Calculated properties

With r2SCAN, we obtain for the (10-11) facet of NiAs-type RhBi (top layer a half-occupied layer of Rh, then Bi) an outer atoms move out from slab middle (Rh) of -2.40 Å.
With r2SCAN, we obtain for the (011) surface of CuAu2F8 (P21/c) (ending in F over F, Au and F) an outer atoms move out from slab middle (F) of -0.19 Å.